First-principles data

According to HSE, ordered In0.8Ga0.2As (I-4m2, no. 119) has an E_f of -0.37 eV/atom.
At the r²SCAN level, the (010) surface of LaO2 (Amm2) (3.7 Å film) shows an ionisation energy of 3.95 eV.
According to PBE0, a neutral H vacancy in BaHSI (P63mc) (32-atom cell) has a theoretical energy of the lowest unoccupied state relative to the highest occupied state of 2.798 eV and a M_tot per cell of 1 μ_B.
According to r²SCAN, NiRh2Ge(110) surface (Fm-3m, no. 225) (film thickness 6.2 Å) has an E_surf of 1.59 J m⁻².
According to PET-OMAD-S (machine-learned potential), RuLa5Se4(100) surface (I4/m, no. 87) (film thickness 9.5 Å) has an E_surf of 0.73 J m⁻².
According to GGA-PBEsol, a Tl dopant on a Sn site (TlSn) in SnRbCl3 (R-3, no. 148) (Tl doping level: 25%) has a M_tot per cell of 1 μ_B and a maximum spin magnetic moment on a single atom of 0.280 μ_B.
At the GGA-PBEsol level, Nb3HfC2N2(010) surface (Cm, no. 8) (film thickness 7.7 Å) shows an electron work function of 4.02 eV.
According to DFT-LDA, Sb substituting for In (site 2 of 2) in In3AlAs4 (R-3m) (1 in 12) has an electronic density of states near the Fermi level (within about 0.4 eV) of 0.472 states/eV per atom.
At the GGA-PBEsol level, a Cd dopant on an Ag site (CdAg) in ZrAg3KSe4 (P-43m, no. 215) (Cd doping level: 8.33%) (remark: doubtful: the moment doesn't fit the electron count, so bands are partly filled on this k-mesh) shows a theoretical widest DOS gap near the Fermi level E_F of 0.851 eV and a theoretical energy of the lowest unoccupied state relative to the highest occupied state of 0.000 eV.
According to r²SCAN, Ba4Pd8As4Bi3Sb (Amm2) has a density of 8.536 g cm⁻³, an average distance from each atom to its closest neighbor of 2.828 Å, a unit-cell edge length a of 6.656 Å, a b lattice parameter of 6.644 Å, a unit-cell edge length c of 21.55 Å and an average distance between Sb and its 6 nearest neighbours of 2.814 Å.
At the HSE level, the neutral Ni vacancy (VNi) (site 1 of 4) in AlNi8Zr3 (Cm, no. 8) (36 atoms per supercell, pure elements as reference) (remark: doubtful: it includes the strain energy of another functional's geometry) shows a formation enthalpy of 1.34 eV.
According to r²SCAN, a (110)-cut slab of AlRu2Mo (ca. 8 Å thick, outermost ruthenium exchanged for cobalt) has a magnetic moment per atom of 0.28 μB per atom.
According to r²SCAN+rVV10, Ag substituting for Ir in Ti4MnIr (P4/mmm) (1 in 4) has a substitutional energy of 2.44 eV.
According to HSE, a Cd dopant on an Y site (CdY) in Cu2ScYTe4 (P2/m, no. 10) (1 out of 4) has a theoretical widest DOS gap near the Fermi level E_F of 0.713 eV and a theoretical energy of the lowest unoccupied state relative to the highest occupied state of 0.000 eV.
According to GGA-PBEsol, MnCs2Br6 (Fm-3m, no. 225) has a Poisson's ratio (Voigt–Reuss–Hill average) of 0.264, a longitudinal sound velocity v_l (polycrystalline) of 2.087 km s⁻¹, an isotropic aggregate V_S of 1.181 km s⁻¹ and a Debye characteristic temperature from elastic data of 122.6 K.
According to GGA-PBEsol, NiInSb (F-43m, no. 216) has an E_f of -0.18 eV/atom.